Relaxed structures from a DFT study of interstitial H near the interface of HfO2 on Ga-terminated GaAs(001)

They can include metastable forms and reference structures, such as a clean host or a free molecule. Learned potentials proposed many of the starting structures, and made any amorphous part.

A periodic cell (As40Ga48H3Hf38O87, charge -1), relaxed in r2SCAN:
216
Lattice="11.3358 0 0 0 11.3358 0 0.2078 -0.655 27.7449" pbc="T T T"
Ga 5.245 8.71 0.098
Ga 8.221 0.353 0.217
Ga 3.336 10.442 0.275
Ga 5.839 2.661 0.422
Ga 11.029 3.023 0.409
Ga 2.498 5.606 0.487
Ga 0.295 8.169 0.55
Ga 8.62 5.548 0.732
As 4.225 1.213 1.57
As 7.129 9.797 1.577
As 4.23 6.934 1.696
As 9.844 1.382 1.773
As 1.451 9.855 1.817
As 1.316 4.085 1.89
As 7.066 4.155 1.925
As 10.026 7.029 1.988
Ga 5.733 11.215 3.05
Ga 2.893 2.634 3.115
Ga 5.605 5.604 3.212
Ga 2.835 8.337 3.175
Ga 8.503 8.532 3.186
Ga 11.301 11.256 3.153
Ga 8.505 2.741 3.288
Ga 0.037 5.559 3.371
As 4.286 9.81 4.537
As 1.435 1.289 4.578
As 7.08 1.277 4.615
As 4.247 4.111 4.603
As 7.094 7.018 4.583
As 9.945 9.86 4.65
As 9.916 4.141 4.712
As 1.482 6.984 4.708
Ga 2.861 -0.141 5.984
Ga 0.046 2.701 6.035
Ga 5.694 2.722 6.017
Ga 8.478 5.592 6.046
Ga 5.68 8.419 5.996
Ga 8.515 -0.087 6.052
Ga 2.886 5.538 6.066
Ga 11.366 8.42 6.051
As 4.281 1.289 7.413
As 1.456 4.115 7.448
As 9.931 6.994 7.443
As 7.094 9.817 7.437
As 9.96 1.309 7.48
As 7.1 4.142 7.486
As 4.304 6.984 7.468
As 1.457 9.814 7.488
Ga 5.696 -0.099 8.85
Ga 2.909 2.72 8.83
Ga 11.356 5.542 8.812
Ga 8.505 8.404 8.838
Ga 11.364 -0.109 8.91
Ga 8.552 2.727 8.899
Ga 5.705 5.58 8.911
Ga 2.878 8.384 8.901
As 1.524 1.325 10.265
As 7.12 1.285 10.302
As 4.288 4.125 10.301
As 9.979 4.172 10.303
As 1.446 6.89 10.255
As 7.13 7.023 10.318
As 4.326 9.826 10.303
As 9.877 9.804 10.286
Ga 0.163 2.782 11.647
Ga 11.297 8.3 11.571
Ga 2.932 -0.069 11.706
Ga 5.727 2.719 11.707
Ga 2.852 5.501 11.742
Ga 8.561 5.611 11.705
Ga 8.435 -0.182 11.791
Ga 5.736 8.451 11.766
As 1.466 9.686 12.841
As 10.05 1.331 12.912
As 7.134 4.216 13.12
As 4.295 6.987 13.061
As 4.356 1.348 13.205
As 9.924 6.996 13.178
As 1.495 4.084 13.271
As 7.022 9.788 13.385
Ga 11.159 10.877 14.063
Ga 8.554 2.627 14.247
Ga 2.744 8.301 14.383
Ga 5.552 5.496 14.492
Ga 0.245 5.808 14.484
Ga 3.255 2.973 14.669
Ga 8.681 8.489 14.714
Ga 5.955 0.293 14.768
O 7.518 1.287 14.937
O 9.826 9.928 14.954
O 1.603 6.972 15.054
O 4.278 4.386 15.333
H 3.303 9.27 15.457
O 0.618 -0.176 15.719
O 9.035 2.96 16.031
O 3.16 1.969 16.181
O 5.925 6.104 16.204
O 11.116 5.392 16.256
O 8.203 7.807 16.408
O 10.856 8.056 16.499
O 5.841 0.739 16.598
O 5.437 9.093 16.88
Hf 10.515 10.141 16.946
Hf 1.706 0.868 17.022
Hf 7.857 1.425 17.025
O 0.772 2.707 17.119
Hf 1.355 6.951 17.111
O 8.795 -0.227 17.188
O 3.422 7.228 17.154
Hf 10.413 3.776 17.276
Hf 4.234 5.253 17.274
O 3.39 -0.259 17.368
Hf 6.414 7.591 17.523
O 2.2 5.098 17.594
O 1.621 8.955 17.727
Hf 9.699 7.317 17.939
Hf 3.701 9.188 17.926
Hf 4.583 1.413 18.075
O 11.412 0.243 18.17
O 4.104 3.467 18.277
O 9.261 5.29 18.307
O 9.225 2.294 18.532
O 6.605 1.967 18.644
O 5.335 6.116 18.725
O 10.299 9.138 18.747
Hf 1.972 3.55 18.851
O 0.199 6.898 18.872
O 2.464 1.541 18.969
O 7.904 7.833 18.966
O 11.295 3.874 19.168
O 5.081 8.553 19.4
O 4.716 0.3 19.737
Hf 0.888 8.94 19.652
Hf 10.658 1.07 19.855
O 2.598 7.291 20.005
O 2.763 9.998 19.965
Hf 9.667 4.704 20.199
Hf 7.733 2.118 20.303
O 8.869 0.411 20.395
O 2.328 4.557 20.567
Hf 4.556 6.761 20.576
O 0.245 10.687 20.61
O 7.768 4.112 20.855
Hf 7.967 8.051 20.921
Hf 4.948 9.99 20.912
Hf 2.52 0.48 20.98
O 0.895 1.823 21.037
O 9.796 2.719 21.03
O 9.318 6.551 21.094
O 5.077 4.761 21.274
O 6.47 6.824 21.384
O 11.198 5.046 21.528
Hf 1.485 6.359 21.47
O 0.53 8.16 21.498
O 6.819 9.709 21.491
O 9.316 9.414 21.637
O 3.632 2.169 21.71
O 6.868 1.181 21.834
O 4.368 8.36 21.997
Hf 3.455 4.068 22.239
Hf 8.232 -0.317 22.311
O 4.175 -0.15 22.342
O 3.274 6.206 22.405
Hf 11.309 3.04 22.451
Hf 6.706 4.923 22.458
Hf 11.163 9.866 22.584
O 1.72 10.754 22.632
O 10.107 0.334 22.975
Hf 10.095 6.267 23.101
O 1.678 3.852 23.177
O 8.033 6.194 23.332
Hf 4.771 1.496 23.416
O 9.959 4.173 23.509
O 0.76 6.365 23.49
O 6.367 3.08 23.559
O 10.258 8.281 23.692
Hf 4.234 7.604 23.893
O 5.54 5.639 24.033
O 0.42 1.994 24.096
O 3.919 3.438 24.213
O 8.223 10.308 24.216
O 6.213 7.991 24.355
O 2.291 8.322 24.484
O 4.405 9.658 24.536
Hf 2.54 10.395 24.478
O 3.083 1.102 24.581
O 6.107 0.655 24.667
O 0.242 10.295 24.692
Hf 10.587 0.713 25.131
Hf 1.98 2.975 25.098
Hf 6.411 9.858 25.085
O 9.174 2.146 25.239
O 3.32 6.158 25.234
O 9.729 6.187 25.233
Hf 7.439 6.516 25.299
Hf 7.175 2.365 25.362
Hf 1.371 6.632 25.401
Hf 9.916 4.208 25.544
O 7.79 4.374 25.512
Hf 9.91 8.915 25.546
O 0.661 4.539 25.568
Hf 4.758 4.764 25.741
O 8.147 8.243 26.043
O 9.674 -0.61 26.546
O 0.569 1.684 26.526
O 11.407 7.981 26.505
O 5.702 3.069 26.607
O 5.793 6.387 26.612
O 2.473 10.588 26.595
O 3.107 3.918 26.685
H 1.927 -0.011 26.914
O 6.023 9.682 26.928
O 7.387 1.089 27.2
H 8.193 5.882 27.433
O 1.689 6.314 27.504
O 10.014 3.702 27.558

A periodic cell (As40Ga48H3Hf38O87, charge +1), relaxed in HSE06:
216
Lattice="11.3358 0 0 0 11.3358 0 0.2078 -0.655 27.7449" pbc="T T T"
Ga 8.354 0.356 0.223
Ga 3.408 10.833 0.245
Ga 5.527 8.291 0.262
Ga 5.954 2.668 0.426
Ga 11.112 3.037 0.361
Ga 2.532 5.541 0.446
Ga 0.418 8.137 0.569
Ga 8.737 5.549 0.75
As 7.211 9.775 1.522
As 4.366 1.29 1.654
As 9.965 1.375 1.744
As 1.679 9.821 1.742
As 4.222 6.864 1.756
As 1.371 4.065 1.897
As 7.186 4.142 1.925
As 10.143 7.029 2.005
Ga 5.821 11.166 3.073
Ga 0.136 11.252 3.092
Ga 2.936 2.663 3.167
Ga 5.721 5.585 3.224
Ga 2.936 8.341 3.242
Ga 8.598 8.515 3.166
Ga 8.606 2.714 3.292
Ga 0.119 5.545 3.398
As 1.511 1.28 4.588
As 7.166 1.254 4.599
As 4.329 4.12 4.6
As 7.179 7.028 4.571
As 4.376 9.807 4.568
As 10.056 9.871 4.578
As 9.99 4.126 4.716
As 1.552 6.981 4.72
Ga 8.619 -0.097 6.034
Ga 5.766 2.706 6.013
Ga 8.546 5.584 6.048
Ga 0.084 8.421 6.046
Ga 5.765 8.405 6.021
Ga 2.929 11.191 6.011
Ga 0.108 2.692 6.053
Ga 2.963 5.538 6.083
As 4.343 1.294 7.412
As 1.52 4.114 7.444
As 9.986 6.996 7.433
As 7.18 9.819 7.424
As 10.02 1.304 7.48
As 7.154 4.14 7.472
As 4.37 6.984 7.473
As 1.505 9.812 7.482
Ga 5.759 -0.104 8.842
Ga 2.961 2.718 8.842
Ga 0.071 5.541 8.808
Ga 8.56 8.398 8.848
Ga 0.078 -0.114 8.92
Ga 8.597 2.723 8.897
Ga 5.755 5.569 8.917
Ga 2.924 8.381 8.901
As 1.487 6.895 10.248
As 1.562 1.326 10.266
As 7.158 1.289 10.294
As 4.327 4.128 10.306
As 10.016 4.175 10.291
As 7.166 7.021 10.314
As 4.365 9.831 10.287
As 9.918 9.81 10.287
Ga 0.186 2.781 11.645
Ga 11.335 8.302 11.568
Ga 2.967 -0.072 11.707
Ga 5.759 2.715 11.708
Ga 2.875 5.502 11.744
Ga 8.589 5.604 11.701
Ga 8.46 -0.178 11.788
Ga 5.762 8.452 11.759
As 1.488 9.697 12.848
As 10.062 1.339 12.913
As 7.16 4.208 13.119
As 4.314 6.992 13.058
As 4.372 1.352 13.203
As 9.945 7.005 13.157
As 1.506 4.088 13.265
As 7.032 9.805 13.369
Ga 11.163 10.882 14.068
Ga 8.558 2.611 14.27
Ga 2.744 8.287 14.384
Ga 5.548 5.467 14.473
Ga 0.239 5.805 14.481
Ga 3.248 2.963 14.67
Ga 8.69 8.501 14.678
Ga 5.956 0.303 14.776
O 7.517 1.283 14.965
O 1.594 6.966 15.048
O 9.812 9.95 14.952
O 4.267 4.378 15.325
H 3.271 9.268 15.48
O 0.584 -0.152 15.737
O 9.014 2.952 16.061
O 3.121 1.981 16.194
O 5.904 6.083 16.185
O 11.069 5.41 16.256
O 8.188 7.79 16.351
O 10.848 8.079 16.474
O 5.812 0.767 16.605
O 5.417 9.091 16.851
Hf 10.48 10.157 16.944
Hf 1.664 0.886 17.04
Hf 7.82 1.433 17.053
O 0.74 2.728 17.143
Hf 1.327 6.974 17.099
O 3.394 7.232 17.139
O 8.771 -0.206 17.215
Hf 10.379 3.795 17.284
Hf 4.206 5.26 17.255
O 3.352 -0.233 17.387
Hf 6.401 7.579 17.456
O 2.173 5.119 17.582
O 1.592 8.959 17.748
Hf 9.681 7.303 17.88
Hf 3.672 9.191 17.866
Hf 4.537 1.433 18.074
O 11.382 0.244 18.199
O 4.065 3.487 18.276
O 9.229 5.286 18.305
O 9.162 2.316 18.592
O 6.556 1.946 18.685
O 5.301 6.141 18.707
O 10.24 9.121 18.722
Hf 1.934 3.582 18.833
O 0.167 6.917 18.85
O 7.876 7.788 18.896
O 2.414 1.579 18.98
O 11.257 3.883 19.186
O 4.977 8.57 19.382
Hf 0.818 8.952 19.655
O 4.604 0.346 19.773
Hf 10.596 1.079 19.872
O 2.554 7.302 20.048
O 2.676 10.025 19.997
Hf 9.622 4.705 20.194
Hf 7.658 2.117 20.346
O 8.805 0.453 20.475
O 2.288 4.569 20.583
Hf 4.524 6.784 20.555
O 11.413 10.664 20.633
Hf 7.928 8.063 20.836
O 7.729 4.108 20.867
Hf 4.85 9.997 20.881
Hf 2.51 0.532 20.958
O 0.833 1.808 21.067
O 9.763 2.74 21.084
O 9.248 6.533 21.099
O 5.067 4.793 21.294
O 6.77 9.728 21.259
O 6.451 6.845 21.377
O 11.164 5.101 21.529
Hf 1.47 6.384 21.495
O 0.436 8.147 21.508
O 3.63 2.188 21.703
O 9.224 9.373 21.674
O 6.731 1.164 21.888
O 4.379 8.361 22.009
Hf 3.441 4.079 22.214
Hf 8.074 -0.388 22.304
O 4.095 -0.156 22.358
Hf 11.307 3.133 22.421
Hf 6.71 4.996 22.438
O 3.261 6.215 22.427
Hf 11.088 9.869 22.59
O 1.638 10.76 22.585
Hf 10.063 6.336 23.08
O 9.909 0.173 23.181
O 1.684 3.884 23.195
Hf 4.806 1.494 23.375
O 8.01 6.275 23.359
O 9.951 4.263 23.526
O 0.718 6.425 23.522
O 6.409 3.088 23.59
O 10.173 8.341 23.75
Hf 4.212 7.616 23.9
O 0.331 2.046 24.059
O 5.591 5.655 24.061
O 7.679 10.246 24.112
O 3.948 3.423 24.186
Hf 2.512 10.444 24.383
O 2.999 1.136 24.505
O 2.347 8.326 24.513
O 4.411 9.734 24.504
O 6.09 7.995 24.62
O 0.311 10.291 24.72
O 5.941 0.727 24.846
Hf 10.608 0.7 25.118
Hf 1.971 2.949 25.063
O 3.378 6.137 25.245
O 9.196 2.161 25.327
Hf 7.187 2.366 25.336
O 9.677 6.297 25.282
Hf 7.445 6.526 25.32
Hf 6.215 9.856 25.337
Hf 1.433 6.6 25.403
Hf 9.906 4.256 25.544
O 7.813 4.397 25.519
O 0.662 4.571 25.573
Hf 9.928 8.782 25.637
Hf 4.791 4.693 25.697
O 8.043 8.34 26.16
O 0.662 1.676 26.5
O 11.473 7.939 26.549
O 9.642 10.667 26.453
O 2.536 -0.606 26.553
O 5.779 3.065 26.641
O 3.138 3.875 26.652
O 5.892 6.223 26.712
H 1.961 0.142 26.789
O 7.338 0.899 27.199
O 5.05 9.236 27.199
O 10.096 3.713 27.549
H 8.298 5.895 27.464
O 1.79 6.297 27.504

A periodic cell (As40Ga48H3Hf38O87, net moment 1 μB), relaxed in HSE06:
216
Lattice="11.3358 0 0 0 11.3358 0 0.2078 -0.655 27.7449" pbc="T T T"
Ga 8.341 0.392 0.233
Ga 5.584 8.319 0.235
Ga 3.534 10.63 0.235
Ga 5.917 2.678 0.439
Ga 11.094 3.046 0.379
Ga 2.518 5.578 0.451
Ga 0.394 8.189 0.563
Ga 8.715 5.563 0.748
As 7.214 9.803 1.546
As 4.306 1.284 1.615
As 4.212 6.923 1.727
As 1.59 9.915 1.737
As 9.922 1.412 1.772
As 1.355 4.093 1.898
As 7.141 4.177 1.922
As 10.114 7.054 1.994
Ga 5.77 11.204 3.049
Ga 11.357 11.219 3.122
Ga 2.923 2.667 3.15
Ga 5.664 5.608 3.216
Ga 2.872 8.409 3.179
Ga 8.582 8.535 3.186
Ga 8.558 2.753 3.294
Ga 0.088 5.572 3.389
As 4.335 9.829 4.547
As 1.46 1.288 4.563
As 7.125 1.277 4.599
As 4.287 4.141 4.611
As 7.138 7.041 4.566
As 9.961 4.151 4.716
As 1.53 7.017 4.699
As 9.977 9.883 4.66
Ga 2.888 -0.12 5.986
Ga 0.084 2.702 6.036
Ga 5.73 2.727 6.01
Ga 8.511 5.605 6.042
Ga 5.721 8.427 6.003
Ga 8.543 -0.076 6.067
Ga 2.923 5.569 6.074
Ga 0.057 8.431 6.052
As 4.307 1.307 7.407
As 1.485 4.134 7.438
As 9.956 7.006 7.439
As 7.116 9.832 7.444
As 9.988 1.324 7.479
As 7.127 4.155 7.473
As 4.335 7.005 7.472
As 1.482 9.83 7.481
Ga 2.93 2.737 8.828
Ga 11.375 5.55 8.808
Ga 8.528 8.415 8.841
Ga 5.708 -0.088 8.852
Ga 11.385 -0.098 8.909
Ga 8.573 2.74 8.895
Ga 5.727 5.587 8.908
Ga 2.897 8.401 8.901
As 1.461 6.905 10.246
As 1.539 1.339 10.26
As 7.133 1.3 10.292
As 4.304 4.14 10.299
As 9.992 4.185 10.299
As 7.143 7.033 10.314
As 4.333 9.842 10.305
As 9.894 9.821 10.283
Ga 0.168 2.79 11.643
Ga 11.31 8.312 11.564
Ga 2.938 -0.056 11.708
Ga 5.739 2.729 11.701
Ga 2.857 5.512 11.735
Ga 8.569 5.617 11.7
Ga 8.439 -0.169 11.783
Ga 5.743 8.462 11.76
As 1.467 9.703 12.845
As 10.047 1.345 12.91
As 7.143 4.219 13.118
As 4.297 6.997 13.054
As 4.361 1.36 13.199
As 9.928 7.01 13.163
As 1.495 4.093 13.262
As 7.021 9.808 13.372
Ga 11.146 10.886 14.065
Ga 8.547 2.624 14.264
Ga 2.732 8.297 14.378
Ga 5.54 5.483 14.474
Ga 0.232 5.81 14.476
Ga 3.243 2.97 14.664
Ga 8.677 8.502 14.69
Ga 5.95 0.308 14.768
O 7.511 1.29 14.957
O 1.589 6.971 15.045
O 9.808 9.945 14.955
O 4.263 4.384 15.322
H 3.271 9.27 15.472
O 0.583 -0.156 15.729
O 9.014 2.956 16.054
O 3.123 1.977 16.181
O 11.079 5.4 16.25
O 5.901 6.094 16.187
O 8.184 7.797 16.37
O 10.843 8.069 16.479
O 5.817 0.762 16.598
O 5.414 9.091 16.858
Hf 10.486 10.15 16.942
Hf 1.674 0.878 17.029
Hf 7.828 1.429 17.045
O 0.746 2.718 17.137
Hf 1.331 6.964 17.097
O 3.398 7.228 17.143
O 8.776 -0.211 17.206
Hf 10.387 3.788 17.28
Hf 4.209 5.257 17.253
O 3.359 -0.242 17.373
Hf 6.395 7.584 17.478
O 2.178 5.11 17.581
O 1.596 8.953 17.737
Hf 9.681 7.305 17.896
Hf 3.673 9.189 17.884
Hf 4.548 1.422 18.071
O 11.391 0.237 18.189
O 4.074 3.477 18.267
O 9.239 5.282 18.305
O 9.181 2.305 18.575
O 6.571 1.939 18.676
O 5.311 6.123 18.705
O 10.255 9.122 18.726
Hf 1.946 3.568 18.832
O 0.173 6.91 18.847
O 7.881 7.795 18.918
O 2.43 1.564 18.972
O 11.269 3.879 19.177
O 5.013 8.552 19.376
Hf 0.835 8.937 19.651
O 4.634 0.317 19.751
Hf 10.619 1.065 19.868
O 2.567 7.28 20.032
O 2.704 10.002 19.975
Hf 9.636 4.693 20.193
Hf 7.686 2.097 20.335
O 8.833 0.426 20.454
O 2.301 4.551 20.577
Hf 4.536 6.762 20.553
O 11.469 10.659 20.625
O 7.744 4.09 20.862
Hf 7.94 8.043 20.864
Hf 4.884 9.981 20.883
Hf 2.518 0.502 20.961
O 0.855 1.799 21.057
O 9.78 2.722 21.067
O 9.276 6.528 21.089
O 5.07 4.765 21.281
O 6.787 9.704 21.332
O 6.457 6.817 21.373
O 11.178 5.078 21.524
Hf 1.48 6.365 21.488
O 0.468 8.138 21.499
O 3.633 2.168 21.704
O 9.257 9.369 21.662
O 6.782 1.149 21.872
O 4.373 8.343 21.983
Hf 3.447 4.059 22.219
Hf 8.129 -0.388 22.318
O 4.123 -0.161 22.336
Hf 11.318 3.103 22.424
Hf 6.706 4.948 22.439
O 3.273 6.197 22.416
Hf 11.119 9.858 22.591
O 1.67 10.743 22.595
O 9.981 0.204 23.124
Hf 10.079 6.305 23.082
O 1.688 3.872 23.189
O 8.023 6.221 23.329
Hf 4.798 1.479 23.391
O 9.966 4.226 23.517
O 0.735 6.402 23.51
O 6.392 3.059 23.583
O 10.204 8.314 23.733
Hf 4.225 7.591 23.879
O 5.582 5.628 24.05
O 0.368 2.025 24.06
O 3.938 3.416 24.194
O 7.878 10.236 24.157
Hf 2.538 10.411 24.407
O 3.03 1.114 24.521
O 6.154 7.971 24.48
O 2.343 8.311 24.496
O 4.427 9.688 24.453
O 0.302 10.282 24.718
O 5.997 0.668 24.79
Hf 10.625 0.7 25.127
Hf 1.972 2.951 25.076
O 3.374 6.143 25.245
O 9.2 2.144 25.298
O 9.678 6.253 25.251
Hf 7.457 6.498 25.291
Hf 6.274 9.807 25.251
Hf 7.188 2.338 25.351
Hf 1.422 6.608 25.405
Hf 9.909 4.229 25.541
O 7.813 4.367 25.503
O 0.665 4.561 25.565
Hf 9.906 8.823 25.606
Hf 4.784 4.695 25.707
O 8.048 8.305 26.126
O 0.634 1.694 26.503
O 11.434 7.946 26.523
O 2.625 10.635 26.545
O 9.655 10.687 26.477
O 5.755 3.052 26.621
O 3.127 3.891 26.66
O 5.902 6.229 26.678
H 2.06 0.017 26.861
O 5.321 9.262 27.044
O 7.356 0.97 27.2
H 8.289 5.893 27.435
O 10.074 3.719 27.549
O 1.75 6.317 27.498

A periodic cell (As40Ga48H3Hf38O87, charge -1), relaxed in HSE06:
216
Lattice="11.3358 0 0 0 11.3358 0 0.2078 -0.655 27.7449" pbc="T T T"
Ga 8.31 0.355 0.244
H 9.961 9.3 0.193
Ga 3.347 10.827 0.224
Ga 5.513 8.315 0.253
Ga 11.059 3.051 0.372
Ga 2.418 5.606 0.439
Ga 0.121 8.34 0.423
Ga 5.908 2.678 0.454
Ga 8.698 5.576 0.797
As 7.193 9.772 1.543
As 4.339 1.264 1.663
As 4.181 6.876 1.736
As 1.618 9.777 1.72
As 9.942 1.366 1.754
As 1.352 4.054 1.897
As 7.148 4.146 1.951
As 10.16 6.994 2.034
Ga 8.605 8.483 3.143
Ga 5.788 11.149 3.071
Ga 0.141 11.229 3.06
Ga 2.921 2.647 3.151
Ga 5.676 5.598 3.215
Ga 2.869 8.328 3.211
Ga 8.581 2.704 3.289
Ga 0.099 5.509 3.409
As 7.143 1.241 4.601
As 1.488 1.276 4.585
As 4.303 4.118 4.599
As 7.153 7.031 4.569
As 4.331 9.788 4.557
As 10.04 9.87 4.569
As 9.965 4.104 4.733
As 1.533 6.959 4.728
Ga 8.609 -0.104 6.021
Ga 5.754 2.708 5.997
Ga 8.525 5.586 6.033
Ga 0.07 8.422 6.027
Ga 5.74 8.41 6.006
Ga 2.912 11.191 5.994
Ga 0.096 2.68 6.052
Ga 2.95 5.535 6.085
As 4.335 1.292 7.401
As 1.508 4.109 7.447
As 9.976 6.995 7.423
As 7.166 9.817 7.418
As 10.011 1.295 7.483
As 7.145 4.139 7.469
As 4.362 6.986 7.474
As 1.495 9.811 7.475
Ga 5.756 -0.096 8.831
Ga 2.963 2.718 8.83
Ga 0.067 5.549 8.8
Ga 8.558 8.401 8.835
Ga 0.078 -0.114 8.914
Ga 8.599 2.728 8.888
Ga 5.758 5.578 8.908
Ga 2.918 8.387 8.891
As 1.484 6.904 10.246
As 1.569 1.329 10.259
As 7.162 1.296 10.285
As 4.327 4.139 10.29
As 10.02 4.181 10.289
As 7.178 7.022 10.311
As 4.363 9.836 10.28
As 9.923 9.808 10.28
Ga 0.208 2.798 11.637
Ga 11.34 8.313 11.576
Ga 2.968 -0.068 11.704
Ga 5.771 2.74 11.686
Ga 2.882 5.512 11.733
Ga 8.61 5.618 11.71
Ga 5.769 8.457 11.741
Ga 8.475 -0.171 11.773
As 10.089 1.344 12.888
As 1.497 9.697 12.861
As 4.334 6.992 13.04
As 7.175 4.221 13.115
As 4.381 1.383 13.166
As 9.962 7.019 13.179
As 1.509 4.122 13.265
As 7.055 9.799 13.344
Ga 11.157 10.879 14.07
Ga 8.608 2.639 14.25
Ga 2.788 8.29 14.386
Ga 5.583 5.502 14.487
Ga 0.27 5.851 14.528
Ga 3.269 3.006 14.642
Ga 6.013 0.338 14.674
Ga 8.691 8.505 14.713
O 7.603 1.265 14.904
O 9.808 9.957 14.956
O 1.654 6.977 15.09
O 4.295 4.408 15.305
H 3.374 9.277 15.427
O 0.552 -0.113 15.731
O 9.04 2.985 16.041
O 3.122 2.04 16.159
O 5.948 6.1 16.195
O 11.077 5.452 16.274
O 8.226 7.808 16.387
O 5.825 0.855 16.465
O 10.924 8.135 16.503
O 5.504 9.12 16.837
Hf 1.652 0.94 17.017
Hf 7.831 1.462 17.014
Hf 10.48 10.195 16.962
O 3.314 -0.205 17.147
O 0.774 2.788 17.122
O 8.759 -0.185 17.203
Hf 1.437 7.037 17.159
O 3.499 7.275 17.186
Hf 10.403 3.828 17.295
Hf 4.236 5.262 17.265
Hf 6.395 7.578 17.526
O 2.211 5.154 17.637
O 1.717 8.995 17.813
Hf 4.547 1.382 17.944
Hf 9.741 7.334 17.894
Hf 3.812 9.355 17.891
O 11.375 0.3 18.184
O 4.08 3.476 18.257
O 9.275 5.319 18.32
O 6.547 1.957 18.629
O 9.167 2.347 18.555
O 5.355 6.048 18.723
O 10.31 9.164 18.745
O 2.488 1.541 18.936
Hf 1.995 3.561 18.861
O 0.217 6.949 18.861
O 7.927 7.792 18.916
O 4.901 -0.207 19.137
O 11.271 3.85 19.193
O 5.038 8.435 19.356
Hf 0.891 8.962 19.692
Hf 10.613 1.14 19.86
O 2.54 7.327 20.087
O 2.721 10.072 20.068
Hf 9.632 4.715 20.21
Hf 7.671 2.132 20.287
O 8.847 0.461 20.411
O 2.312 4.589 20.586
Hf 4.526 6.738 20.551
O 0.227 10.745 20.679
O 7.728 4.116 20.845
Hf 4.878 9.98 20.797
Hf 7.924 8.038 20.864
O 0.812 1.882 21.06
O 9.747 2.753 21.082
O 9.272 6.535 21.123
Hf 2.284 0.409 21.193
O 6.792 9.705 21.241
O 5.057 4.741 21.322
O 6.453 6.788 21.364
O 11.169 5.095 21.533
Hf 1.461 6.384 21.524
O 0.444 8.168 21.535
O 3.486 2.163 21.74
O 9.252 9.372 21.652
O 6.755 1.168 21.775
O 4.41 8.339 21.941
O 4.158 -0.085 22.146
Hf 8.083 -0.371 22.244
Hf 3.424 4.049 22.25
O 3.254 6.205 22.446
Hf 11.276 3.156 22.453
Hf 6.698 4.947 22.46
Hf 11.053 9.826 22.678
O 1.61 10.726 22.778
Hf 10.039 6.357 23.128
O 9.897 0.17 23.162
O 1.657 3.901 23.227
Hf 4.707 1.443 23.431
O 7.983 6.269 23.353
O 9.916 4.271 23.541
O 0.688 6.422 23.523
O 6.364 3.031 23.582
Hf 4.179 7.649 23.847
O 10.092 8.337 23.816
O 0.341 1.99 24.014
O 7.573 10.313 24.022
O 5.591 5.612 24.07
O 3.912 3.403 24.222
O 2.336 8.291 24.445
O 4.377 9.774 24.444
O 2.98 1.092 24.507
O 6.048 7.988 24.573
Hf 2.426 10.348 24.715
O 11.504 10.254 24.803
O 5.882 0.731 24.895
Hf 10.557 0.726 25.132
Hf 1.923 2.914 25.09
O 9.136 2.175 25.286
O 3.433 6.196 25.29
O 9.614 6.274 25.329
Hf 7.414 6.55 25.309
Hf 6.195 9.838 25.308
Hf 7.127 2.357 25.355
Hf 1.455 6.515 25.405
O 7.753 4.394 25.528
Hf 9.848 4.247 25.573
O 0.608 4.536 25.564
Hf 4.769 4.711 25.721
Hf 9.949 8.829 25.772
O 7.968 8.4 26.097
O 0.322 7.935 26.271
O 9.524 -0.585 26.426
O 0.517 1.794 26.457
O 2.481 10.608 26.624
O 5.725 3.072 26.674
O 3.072 3.924 26.652
O 5.891 6.236 26.724
O 7.318 0.946 27.24
O 5.07 9.251 27.197
H 8.24 5.919 27.525
O 1.616 6.313 27.536
O 10.025 3.722 27.58
